compound & system & functional & remark & Arrhenius activation energy for reaction from the adsorbed state (250 °C) [eV] & log10 A (s⁻¹), reaction from the adsorbed state, 250 °C & log k (base 10, k in s⁻¹) for the surface reaction from the adsorbed state at 250 °C & log10 of the back-reaction rate constant in s⁻¹ at 250 °C & log10 of the fraction of impinging molecules that react at 250 °C \\
\hline
a-SiO$_2$ slab with 4.1 surface OH per nm² & reaction O-H* + HfCp2Cl2 → O-Hf(C5H5)2Cl* + HCl (HfCp2Cl2 = dichlorobis(cyclopentadienyl)hafnium) at a full inhibitor layer of bis(dimethylamino)dimethylsilane (bound by SiMe2(NMe2)2 + H* → SiC4H12N* + C2H7N; 2.1 per nm²), less one molecule per cell,, 1.45 nm² surface unit cell, gas-phase pressure of 10 Pa & transition-state theory on r2SCAN+rVV10 & not checked against measurements; one patch of a glass that a learned potential made; the reference layer relaxed to a lower form; the slab has a lower form; with estimated vibrations & 1.16 & 11.7 & 0.6 & 8.0 & -9.8 \\